{"compound": "the gas-phase reaction Ga(NEtMe)3 + NH3 → Ga(NH2)(NEtMe)2 + HNEtMe", "method": "transition-state theory on CCSD(T)//PBE0-D3(BJ)", "remark": "not checked against measurements; the saddle lies below the separated products; the reactants first form a complex; the barrier from the reactants' complex may be much higher", "log10(k′/s⁻¹), with k′ the pseudo-first-order rate constant at 100 Pa co-reactant and 200 °C": 2.1, "log10(k′/s⁻¹), with k′ the pseudo-first-order rate constant at 100 Pa co-reactant and 300 °C": 2.0, "log10(k′/s⁻¹), with k′ the pseudo-first-order rate constant at 100 Pa co-reactant and 400 °C": 2.0}
{"compound": "the gas-phase reaction Rh(MeCp)(cod) + H2 → RhH(cod) + MeCpH", "system": "cod: 1,5-cyclooctadiene", "method": "transition-state theory on CCSD(T)//PBE0-D3(BJ)", "remark": "not checked against measurements; the saddle lies below the separated products; oxidative addition wasn't searched", "log10(k′/s⁻¹), with k′ the pseudo-first-order rate constant at 100 Pa co-reactant and 200 °C": -14.6, "log10(k′/s⁻¹), with k′ the pseudo-first-order rate constant at 100 Pa co-reactant and 300 °C": -11.4, "log10(k′/s⁻¹), with k′ the pseudo-first-order rate constant at 100 Pa co-reactant and 400 °C": -9.1}